When ScCu<sub>2</sub>InO<sub>4</sub> in P2/m is calculated with mBJ (remark: doubtful), the hole eff. mass (directional harmonic avg.) is 4.499 m₀. When Ga<sub>4</sub>HfGeSi<sub>2</sub>O<sub>14</sub> in Cm is calculated with DFT-HSE06, the calculated direct band gap is 4.788 eV. We ran DFT-PBE on Li2TaNbO6 in R-3 (+2% biaxial strain in the (0001) plane, other dimensions held) and found that its m<sub>e</sub>* is 0.61 m₀. We ran MACE-MPA-0 (machine-learned potential) on L12 PtAu<sub>3</sub> (-1% uniaxial strain along [111]) and found that its E<sub>strain</sub> is 0.664 meV per atom and its tension-positive uniaxial stress is -1.214 GPa. We ran MACE-MPA-0 (machine-learned potential) on Zr4PtSi3 in Pm and found that its isotropic shear modulus μ (Hill approximation) is 72.10 GPa and its VRH Young's modulus is 184.0 GPa. We ran LAK on VWSi4 in C2/m (+3% uniaxial strain along [010]) and found that its DOS within ~0.2 eV of E<sub>F</sub> is 0.296 states/eV per atom, its E<sub>strain</sub> is 9.007 meV per atom and its tension-positive uniaxial stress is 7.360 GPa. We ran r2SCAN+D3(BJ) on In<sub>2</sub>SeS in P-6m2 (+2% biaxial strain in the (0001) plane) and found that its hole eff. mass (directional harmonic avg.) is 0.214 m₀, its E<sub>strain</sub> is 6.038 meV per atom and its half-trace of the in-plane stress tensor (compression negative) is 1.689 GPa. When Co<sub>3</sub>PtNi<sub>8</sub> in C2/m is calculated with DFT-r2SCAN (remark: doubtful: it includes the strain energy of another functional's geometry), the ΔE<sub>f</sub> is 0.0 eV per atom.